## (1 0 1)-oriented intermetallic Sc3PdGa2 surface in No. 123, 12.6 Å thick film
r2SCAN+SOC results
surface energy: 1.59 J/m2